DFT results

DFT-PBEsol predicts that the (010) face of HfZr₂Rh₃ in Immm (8.7 Å film) has a work function of 4.2 eV.
HISS gives the (100) face of RhGaO₄ in I4₁md (9.5 Å film) a work function of 8.0 eV.
PBEsol+SOC gives a (0001) film of CoPd (about 8 Å thick ({111} on the underlying cubic axes), with Pt for the outermost Pd) a work function of 5.4 eV.
DFT-PBEsol predicts that the (10-11) face of La₂Pd₆Sn in P-3m1 (3.9 Å film) has a work function of 3.2 eV.
HSE12 gives the (11-20) surface of Sc4Zn3Al in R-3m (9.4 Å film) a work function of 3.9 eV.
DFT (LDA) predicts that the (0001) surface of Pu2TaRh9 in P-3m1 (6.8 Å film) has a work function of 4.3 eV.
optB88-vdW gives a slab cut parallel to the (10-10) plane of Ta₂NbP₃ (about 10 Å thick ({11-20} on the underlying hexagonal axes), with W for the outermost Ta) a work function of 4.6 eV.
DFT-HSE06 predicts that the (110) face of TiVAl₂ in P4/mmm (7.7 Å film) has a work function of 4.2 eV.